formula & space group & system & theory & remark & energy relative to the R-3 order with 25% unlike pairs [meV/atom] \\
\hline
CdSnO3 & R-3 & R-3 order with 62% unlike pairs & SevenNet-l3i5 (machine-learned potential) & - & 127.8 \\
NiGeO$_3$ & R32 & R32-ordered, unlike-pair fraction 75% & r2SCAN+rVV10 & doubtful: it includes the strain energy of another functional's geometry & 34.44 \\